Calculated properties

[r2SCAN+rVV10] RhIrIn2 [No. 225]: magnetic moment = 0.00 μ_B/atom
[HSE] PtGaS [No. 14]: formation energy from the elements = -0.56 eV atom⁻¹
[strained cells' levels (r2SCAN, without spin-orbit coupling)] MoTe2 [R-3m], temperature: 600, bands: hse06, carriers: holes, doping: 19: hole deformation potential = 2.9 eV
[r²SCAN] ThGe [No. 63]: magnetic moment = 0.00 μ_B/atom
[r2SCAN+rVV10] La3TeI7 (0001) [No. 156]: surface energy σ = 0.09 J/m^2
[r²SCAN] Sc2B2O (01-18) [No. 166]: surface energy σ = 2.00 J/m^2
[r²SCAN] Ag4CuI5 [No. 85]: ε_∞ (r2SCAN) = 5.15
[r2SCAN+rVV10] TlCu3In6GeTe13 (02-21) [No. 146] (remark: may be polar): surface energy σ = 0.49 J/m^2
[r2SCAN with the coupling to phonons] Ni5Be4Si4 [No. 215]: γ (r2SCAN) = 21.85 mJ/(mol K²)
[r²SCAN] ScHfN2 [P63/mmc]: shear modulus = 164 GPa, Young modulus = 401 GPa
[HSE] CuSiB6 [No. 64]: theoretical minimum direct energy gap = 2.04 eV, density = 3.67 g/cm³, formation energy ΔE_cp relative to the most competing phases = 36 meV/atom
[r2SCAN+rVV10] Cs8Hf5O2H2F30 [No. 2]: atomic volume = 17.0 Å³/atom
[r²SCAN] Na11LiAl4F24 [R-3]: magnetic moment = 0.00 μ_B/atom
[r²SCAN] Ag6Al2GeO6 [P-31m]: density = 7.68 g/cm³, energy of cohesion = 4.54 eV atom⁻¹, D(E_F) = 0.054 per eV per atom
[HSE] tantalum(V) oxide [No. 12]: magnetic moment = 0.00 μ_B/atom
[r²SCAN] CsNaPdP2 [Cmcm], carriers: holes, per-atom: 0.1: r2SCAN T_c for p-type doping of 0.1 holes per atom = 7.6 K, superconducting critical temperature T_c at a hole doping of 0.1 per atom (anisotropic theory, r2SCAN) = 8.2 K, e-ph coupling parameter for 0.1 doped holes per atom using the r²SCAN functional = 0.94, ω_log (r2SCAN, 0.1 holes/atom) = 10.6 meV
[r²SCAN] Ti3GeC2 [No. 194]: magnetic moment = 0.00 μ_B/atom
[r²SCAN] Y9Sn4S10 [Cmmm]: second-highest principal plasma energy divided by the highest = 1, fraction of incident solar radiation absorbed by a flat surface = 57 %, visible light transmittance of a film 200 nm thick = 0.00 %, −ε_1/ε_2 at 555 nm = 0.00, reflectivity R(λ = 555 nm) = 30 %, difference in reflectivity between polarization directions at a wavelength of 555 nm = 5 points
[r²SCAN] Ag2MgSiTe4 [No. 62]: formation energy from the elements = -0.30 eV atom⁻¹
[HSE] PaBO4 [No. 141], temperature: 300: HSE06 κ_ph(300 K) along the crystallographic c axis from the Peierls–Boltzmann equation = 15.12 W m-1 K-1
[r2SCAN+rVV10, Reuss's bound at 300 K] FeSeS [No. 31]: Reuss bulk modulus K_R at room temperature (r2SCAN) = 137.7 GPa
[r²SCAN] Pb2MoO4 [No. 81], temperature: 300: lattice thermal conductivity along the most conductive direction at room temperature (BTE, r2SCAN) = 1.99 W m-1 K-1, isotope-pure κ_ph at room temperature, averaged over directions (BTE, r2SCAN) = 1.50 W m-1 K-1, four-phonon scattering rate of heat-carrying phonons normalized to their total rate at room temperature (Boltzmann equation, r2SCAN functional) = 6.9 %, mean free path above which phonons carry half of the heat at room temperature (Boltzmann transport, r²SCAN) = 80.6 nm, BTE-calculated LTC along the a axis at room temperature using r2SCAN = 1.24 W m-1 K-1, κ_L along b at room temperature (r2SCAN, phonon BTE) = 1.24 W m-1 K-1
[r²SCAN] RuPtAl2 [P4/mmm], (102) surface: E_vac − E_F = 4.90 eV
[r²SCAN] InNb3S6 [No. 182]: atomic volume = 19.8 Å³/atom